Simulation summary

GePtSc<sub>2</sub> (Fm-3m) was studied in DFT (r2SCAN), where its total magnetic moment per atom equals 0.00 μ_B/atom.